{"compound": "gallium(III) arsenide (GaAs)", "system": "silicon–silicon defect pair (Si(Ga)–Si(As)), charge state 0", "method": "DFT-r2SCAN", "remark": "such values missed their lab check; one k-point can split like atoms by about 0.3 eV", "ΔE_B(As 3d) relative to the perfect crystal (initial state, mean of 3 atoms 3.0 Å from the defect centre) [eV]": 0.32, "ΔE_B(As 3d) relative to the perfect crystal (initial state, mean of 2 atoms 4.2 Å from the defect centre) [eV]": -0.06}